DFT results

Sr3Sn5(110) (space group Cmcm) | DFT (r2SCAN) | E_vac − EF: 3.23 eV
Y6IrS5(10-1) (space group C2/m) | DFT (r2SCAN) | E_vac − EF: 2.85 eV
ruthenarsenite (RuAs), (111) slab | DFT (r2SCAN) | E_vac − EF: 4.57 eV
HfZr5Si4 (space group P4/m), (211) surface | DFT (r2SCAN) | E_vac − EF: 3.73 eV
La4CoNi(010) (space group Pmc21), nonmagnetic calculation | DFT (r2SCAN) | E_vac − EF: 2.29 eV
Zr3Te2(001) (space group I4/mmm) | r²SCAN+rVV10 | E_vac − EF: 4.21 eV
α-ThSi2-type LaGe2 (space group I41/amd), (107) surface | DFT (r2SCAN) | E_vac − EF: 3.75 eV
LaIrIn2(130) (space group Cmcm) | DFT (r2SCAN) | E_vac − EF: 3.79 eV
RhIrB(110) (space group Pnma) | DFT (r2SCAN) | E_vac − EF: 5.06 eV
HfTiSb(116) (space group I4/mmm) | DFT (r2SCAN) | E_vac − EF: 3.82 eV
Co5B2P(112) (space group I4/mcm) | DFT (r2SCAN) | E_vac − EF: 4.34 eV
Pr3Cu4Si4(411) (space group Immm) | DFT (r2SCAN) | E_vac − EF: 3.63 eV
RbTl2Sn2(102) (space group I4/mmm) | r²SCAN+rVV10 | E_vac − EF: 3.47 eV
La4Bi3Te (space group I4/mmm), (100) surface | DFT (PBEsol) | E_vac − EF: 3.42 eV
Pd5InAl2 (space group I4/mmm), (116) surface | DFT (r2SCAN) | E_vac − EF: 4.65 eV
Ca3Au2Bi2 (space group Cmmm), (041) surface | DFT (r2SCAN) | E_vac − EF: 3.44 eV
Ba3LaO4(11-1) (space group C2/m) | DFT (r2SCAN) | E_vac − EF: 2.27 eV
CdMn4Se8(210) (space group F-43m) | DFT (r2SCAN) | E_vac − EF: 5.46 eV
NdAg8Zn4(001) (space group I4/mmm) | DFT (r2SCAN) | E_vac − EF: 4.07 eV
Mn2Al(105) (space group I4/mmm) | DFT (r2SCAN) | E_vac − EF: 4.28 eV
TmMn6Sn6(10-11) (space group P6/mmm) | DFT (r2SCAN) | E_vac − EF: 4.36 eV
Y4Ni2GaGe4(311) (space group C2/m), nonmagnetic calculation | DFT (r2SCAN) | E_vac − EF: 3.73 eV
Lu6RhBi2(10-10) (space group P-62m) | DFT (r2SCAN) | E_vac − EF: 3.33 eV
Ti3Bi(001) (space group Cmcm) | DFT (r2SCAN) | E_vac − EF: 3.89 eV